DFT results

Calculations on Al transport along the (112̄1)/[11̄00] symmetric tilt grain boundary in hexagonal close-packed Ru with r2SCAN (remark: this method missed its lab check) yield a relative energy of substitutional Al, referenced to the most stable Al state there of 0.00 eV and an energy of substitutional Al paired with an Ru-site vacancy, relative to the lowest-energy Al state there of 1.77 eV. With RPBE, we obtain for Al diffusion along the Σ13 (320)[001] symmetric tilt grain boundary in fcc Cu (remark: the same calculation in r2SCAN missed its lab check) a relative energy of substitutional Al, referenced to the most stable Al state there of 0.00 eV, an energy of substitutional Al paired with an Cu-site vacancy, relative to the lowest-energy Al state there of 0.19 eV and an Al interstitial(cy) energy relative to the Al ground-state configuration there of 0.26 eV.